crystal & case & functional & remark & result \\
\hline
bare GaN(10-10) surface & neutral Sn atom on Ga's site, 1.32 nm² supercell & rev-vdW-DF2//r2SCAN+rVV10 & r2SCAN+rVV10 missed its lab check; the reference has a trapped carrier, so it depends on that one's depth & E(top layer) − E(layer 6) -1.75 eV; 6th-to-2nd-layer segregation energy, negative when segregation is favoured -0.74 eV; E(layer 3) − E(layer 6) -0.30 eV; fourth-layer segregation energy, referenced to the sixth layer, negative if favourable -0.25 eV \\
Si(110)-H surface & neutral Te atom on Si's site, 1.25 nm² supercell & HSE06-D3(BJ)//r2SCAN+rVV10 & r2SCAN+rVV10 missed its lab check & E(top layer) − E(layer 6) 0.92 eV; E(layer 3) − E(layer 6) 0.08 eV; fourth-layer segregation energy, referenced to the sixth layer, negative if favourable -0.01 eV \\
bare InN(10-10) surface & neutral Si atom on In's site, 1.61 nm² supercell & rev-vdW-DF2//r2SCAN+rVV10 & r2SCAN+rVV10 missed its lab check & E(top layer) − E(layer 6) -0.03 eV; 6th-to-2nd-layer segregation energy, negative when segregation is favoured -0.87 eV; E(layer 3) − E(layer 6) 0.00 eV; fourth-layer segregation energy, referenced to the sixth layer, negative if favourable -0.15 eV \\
clean InP(001) with the (2×4) mixed-dimer reconstruction & neutral Ga atom on In's site, 2.77 nm² supercell & RPBE//r2SCAN+rVV10 & r2SCAN+rVV10 missed its lab check & E(top layer) − E(layer 6) 0.30 eV; segregation energy from the sixth atomic layer to the second atomic layer (a fourfold site next to one cation) (negative if favourable) 0.11 eV; segregation energy from the sixth atomic layer to the second atomic layer (a fourfold site next to two cations) (negative if favourable) 0.18 eV; segregation energy from the sixth atomic layer to the second atomic layer (a threefold site next to one cation) (negative if favourable) 0.13 eV; fourth-layer segregation energy, referenced to the sixth layer, negative if favourable -0.05 eV \\
hydrogen-covered (110) surface of silicon & neutral Sn atom on Si's site, cell area 1.25 nm² & HSE06-D3(BJ)//r2SCAN+rVV10 & r2SCAN+rVV10 missed its lab check & segregation energy from the sixth atomic layer to the top atomic layer (negative if favourable) 0.09 eV; segregation energy from the sixth atomic layer to the second atomic layer (negative if favourable) -0.08 eV; segregation energy from the sixth atomic layer to the third atomic layer (negative if favourable) -0.02 eV; segregation energy from the sixth atomic layer to the fourth atomic layer (negative if favourable) -0.02 eV \\
clean GaN(10-10) surface under −3.0% in-plane strain & neutral Mg atom on Ga's site, 1.24 nm² supercell & RPBE//r2SCAN+rVV10 & r2SCAN+rVV10 missed its lab check & E(top layer) − E(layer 6) -0.76 eV; 6th-to-2nd-layer segregation energy, negative when segregation is favoured 0.05 eV; E(layer 3) − E(layer 6) -0.29 eV; fourth-layer segregation energy, referenced to the sixth layer, negative if favourable -0.03 eV \\
clean GaN(10-10) surface under +3.0% in-plane strain & neutral Al atom on Ga's site, 1.40 nm² supercell & HSE06-D3(BJ)//r2SCAN+rVV10 & r2SCAN+rVV10 missed its lab check & E(top layer) − E(layer 6) 0.35 eV; 6th-to-2nd-layer segregation energy, negative when segregation is favoured -0.09 eV; E(layer 3) − E(layer 6) 0.05 eV; fourth-layer segregation energy, referenced to the sixth layer, negative if favourable 0.00 eV \\
clean GaN(10-10) & neutral In atom on Ga's site, 1.32 nm² cell & rev-vdW-DF2//r2SCAN+rVV10 & r2SCAN+rVV10 missed its lab check & E(top layer) − E(layer 6) -0.31 eV; 6th-to-2nd-layer segregation energy, negative when segregation is favoured 0.02 eV; E(layer 3) − E(layer 6) -0.13 eV; fourth-layer segregation energy, referenced to the sixth layer, negative if favourable -0.01 eV \\
H-covered Si(110) & neutral C atom on Si's site, 1.25 nm² cell & HSE06-D3(BJ)//r2SCAN+rVV10 & r2SCAN+rVV10 missed its lab check & E(top layer) − E(layer 6) -1.38 eV; 6th-to-2nd-layer segregation energy, negative when segregation is favoured -0.50 eV; E(layer 3) − E(layer 6) -0.11 eV; fourth-layer segregation energy, referenced to the sixth layer, negative if favourable -0.04 eV \\